DFT results

Formula, Space group, Case, Method, Calculated band gap [eV]
GdS, Fm-3m, -1.5% biaxial strain in the (11-20) plane, DFT-PBEsol, 0.00